Task: estimate the r2SCAN result for BaAg₂TiS₄ (space group I4̄2m, #121).
Answer: mass per unit volume 4.56 g/cc, energy relative to competing phases 10 meV atom⁻¹ and atomization energy per atom 4.29 eV/atom

Task: estimate the r2SCAN result for La₃Ru₂Ge₃ (space group Cmcm, #63).
Answer: charge-current spin polarization Pj (majority spin positive) 0.0 %, minimum plasma frequency over all directions 1.22 eV, maximum directional plasma frequency ωp,max 2.44 eV, ρ0λ 33.3 10⁻¹⁶ Ω m², resistivity–mean free path product along the most favorable axis 22.2 10⁻¹⁶ Ω m² and resistivity × electron MFP, worst axis 59.5 10⁻¹⁶ Ω m²

Task: estimate the Boltzmann equation in PET-MAD, on a structure that the potential relaxed and DFT didn't result for 1T-hafnium diselenide (space group P3̄m1, #164) (temperature: 300).
Answer: relative weight of the Wigner coherence term in κ_lat at room temperature (BTE with an ML interatomic potential) 1 %, relative contribution of four-phonon processes to the scattering of heat-carrying modes at room temperature, from the Boltzmann transport equation with a machine-learned potential 12 % and thermal-conductivity-weighted median phonon mean free path at room temperature from the BTE with a machine-learning interatomic potential 59.2 nm

Task: estimate the vdW-DF-cx result for AgBr (silver(I) bromide) (space group P4/nmm, #129).
Answer: mass per unit volume 6.21 g/cc, energy relative to competing phases 48 meV atom⁻¹ and DOS at EF 0.02 per eV per atom
Experimentally, AgBr (bromyrite, Fm-3m) has a density of 6.474 g/cm³.

Task: estimate the LDA result for Li5NdB16O28 (space group P1) (compare: mixture) (remark: 4f levels left out).
Answer: volume in the local-density approximation 9.11 Å3/atom and LDA formation energy -2.758 eV/atom

Q: What does r2SCAN+rVV10 with independent particles and HSE06's gap give for Cs2CrCl6 (space group I4/mmm) (gap: HSE06, wavelength: 589, thickness: 500)?
A: The high-frequency dielectric constant ε∞ in the independent-particle approximation is 3.89.

Q: What does r2SCAN+rVV10 give for orthorhombic Bi2Se3 (space group Pnma)?
A: The mass per unit volume is 7.65 g/cc, the energy relative to competing phases is 11 meV atom⁻¹ and the atomization energy per atom is 3.07 eV/atom.
When Bi2Se3 (R-3m) is measured, the density is 7500 kg/m³ and the cohesive energy is 2.62 eV per atom (heats of formation).

Q: What does r2SCAN give for Ra₂CuSe (space group P3m1, #156)?
A: The ΔHf is -1.0 eV/atom.